DFT results

compound & symmetry & case & functional & remark & result \\
\hline
monoclinic Ga2O3 & - & Re at the Ga position (ReGa), at the 4i position with 6 O nearest neighbours at 2.00 Å on average & DD-RSH-CAM & - & no-phonon line energy for electron trapping by the defect in charge state +2 3.29 eV; Franck–Condon relaxation energy on electron trapping by the +2 charge state 1.11 eV; mean phonon energy ħω for electron capture at q = +2 89 meV; lower bound on the Huang–Rhys factor S for electron capture in charge state +2 12.5; classical NMP barrier (e⁻ capture, initial charge state +2) 1.07 eV; emission peak energy for radiative electron capture in charge state +2 2.18 eV \\
GeAsSe & #52 & interstitial Si atom (Si_i) & r2SCAN+rVV10 with HSE06 band edges & a lower state may be missing; the guest may have taken a host atom's site & no-phonon line energy for electron trapping by the defect in charge state +1 1.25 eV; Franck–Condon relaxation energy on electron trapping by the +1 charge state 0.18 eV; FWHM at 300 K of the luminescence from electron capture by a centre of charge +1 0.23 eV \\